Simulation summary

a mean-field microkinetic model on rev-vdW-DF2 (worse than guessing on published processes) run on thermal NiSi2 ALD on Si-terminated NiSi2(111) with the amidinate precursor Ni(Me-amd)2 pulsed before the co-reactant SiH3Cl, doses: 10 Pa for 2 s then 100 Pa for 10 s, with 5 s purges, Me-amd: N,N'-dimethylacetamidinate (remark: this model missed its lab check; growth from the precursor alone may be false; the precursor already loosens a ligand as it lands; the model has no sink for the precursor's carbon, so any that stays limits growth; saturation is unsure, as dense layers rebuild the surface; self-limited growth, off the film's composition, with solid Si3N4 favoured; not yet steady) finished: net Ni atom uptake per ALD cycle at 200 °C = 1.1 atoms/nm², net Si atom uptake per ALD cycle at 200 °C = 1.1 atoms/nm²
a mean-field microkinetic model on r2SCAN+rVV10//rev-vdW-DF2 (worse than guessing on published processes) run on three-step thermal ALD of NiSi with Ni(PF3)4, SiH4 and H2 pulses, in that order, on NiSi(111) with mixed Ni–Si termination, doses: 10 Pa for 2 s then 100 Pa for 10 s then 100 Pa for 10 s, with 5 s purges (remark: this model missed its lab check; no growth of NiSi; that may be false, as this functional puts deposition too far uphill; not yet steady) finished: net Ni atom uptake per ALD cycle at 100 °C = 0.00 atoms/nm², net Si atom uptake per ALD cycle at 100 °C = 0.00 atoms/nm²
a mean-field microkinetic model on rev-vdW-DF2 (worse than guessing on published processes) run on thermal Ni2Si ALD with the precursor NiCl2 followed by the co-reactant Si3H8 on nickel-terminated δ-phase Ni2Si(100) (lattice constants b < a < c), doses: 10 Pa for 2 s then 100 Pa for 10 s, with 5 s purges (remark: this model missed its lab check; growth from the precursor alone may be false; some by-products' volatility is assumed; saturation is unsure, as dense layers rebuild the surface; by-products leave only because the model's crowding weakens their binding; unlimited, CVD-like growth from an endless supply of gas, off the film's composition, with solid NiCl2 favoured; the amount may depend on the film's assumed reach) finished: net Ni atom uptake per ALD cycle at 300 °C = 54 atoms/nm², net Si atom uptake per ALD cycle at 300 °C = 110 atoms/nm²